{"compound": "MnP-type platinum silicide", "system": "Pd in dilute solid solution", "method": "r²SCAN", "remark": "it replaces Pt", "ΔH_sol at saturation [eV]": -0.02, "change in volume on solute incorporation [Å³ per solute atom]": -0.9}
{"compound": "cubic Sr11Ga4Sn3", "space_group": "No. 225", "system": "Cu in dilute solid solution", "method": "r²SCAN", "remark": "it replaces Sr", "ΔH_sol at saturation [eV]": 0.20, "change in volume on solute incorporation [Å³ per solute atom]": -35.1}
{"compound": "C14 Laves phase Mg2Cu3Si", "system": "dilute B on the Si site", "method": "r²SCAN", "ΔH_sol at saturation [eV]": 1.03, "change in volume on solute incorporation [Å³ per solute atom]": -8.7}
{"compound": "Zr5SiSb3", "space_group": "P63/mcm", "system": "dilute Mo solute", "method": "r²SCAN", "remark": "it replaces Si", "ΔH_sol at saturation [eV]": 0.96, "change in volume on solute incorporation [Å³ per solute atom]": 5.0}
{"compound": "H-phase Ti2AlC", "system": "Cu in dilute solid solution", "method": "r²SCAN", "remark": "it replaces Al", "ΔH_sol at saturation [eV]": 1.04, "change in volume on solute incorporation [Å³ per solute atom]": -2.9}
{"compound": "cubic Al3TiN4", "space_group": "No. 221", "system": "Se in dilute solid solution", "method": "r²SCAN", "remark": "it replaces N", "ΔH_sol at saturation [eV]": 5.86, "change in volume on solute incorporation [Å³ per solute atom]": 16.5}
{"compound": "L10 MnGa", "space_group": "No. 123", "system": "Ru in dilute solid solution", "method": "r²SCAN", "remark": "it replaces Mn", "ΔH_sol at saturation [eV]": 0.44, "change in volume on solute incorporation [Å³ per solute atom]": -0.5, "magnetic moment m of the solute [μB]": 0.7}
{"compound": "L12 Pt3Ag", "space_group": "No. 221", "system": "W in dilute solid solution", "method": "r²SCAN", "remark": "it replaces Ag", "ΔH_sol at saturation [eV]": -0.04, "change in volume on solute incorporation [Å³ per solute atom]": -1.5}
{"compound": "hafnium indium carbide MAX phase", "system": "Ba in dilute solid solution", "method": "r²SCAN", "remark": "it replaces In", "ΔH_sol at saturation [eV]": 2.32, "change in volume on solute incorporation [Å³ per solute atom]": 9.9}
{"compound": "cubic LiMg2Ga", "space_group": "No. 225", "system": "Pd in dilute solid solution", "method": "r²SCAN", "remark": "it replaces Ga", "ΔH_sol at saturation [eV]": -0.48, "change in volume on solute incorporation [Å³ per solute atom]": -5.9, "strongest impurity–vacancy binding energy (vacancy on a neighbouring site) [eV]": -0.11}
{"compound": "B1 zirconium monocarbide", "system": "S in dilute solid solution", "method": "r²SCAN", "remark": "it replaces C", "ΔH_sol at saturation [eV]": 0.76, "change in volume on solute incorporation [Å³ per solute atom]": 9.6}
{"compound": "hexagonal Mo15S19", "space_group": "No. 176", "system": "Al in dilute solid solution", "method": "r²SCAN", "remark": "it replaces S", "ΔH_sol at saturation [eV]": 1.25, "change in volume on solute incorporation [Å³ per solute atom]": -7.2}